{"compound": "tetragonal PtInSn", "space_group": "P4/mbm, tetragonal", "method": "DFT (r2SCAN)", "magnetic moment [μB/atom]": 0.00}
{"compound": "hexagonal Zn3Ga2N4", "space_group": "P6_3/mmc, hexagonal", "method": "DFT (r2SCAN)", "density [g/cm³]": 6.24, "energy above competing phases [meV/atom]": 72, "cohesive energy [eV/atom]": 3.48}
{"compound": "Zr2N", "space_group": "P4/mmm", "system": "(210) surface", "method": "DFT (r2SCAN)", "work function [eV]": 2.85}
{"compound": "orthorhombic TlNb3O8", "space_group": "Cmm2, orthorhombic", "method": "DFT (r2SCAN)", "shear modulus [GPa]": 66, "Young's modulus [GPa]": 171}